At the DFT-r2SCAN level, the Ag-N pair (Ag on Cu's site and interstitial N) in Cu in Fm-3m (108-site supercell, 2.20 Å apart, sharing 4 host neighbours, N beside 5 Cu) shows a nearest N–Cu separation of 1.85 angstrom.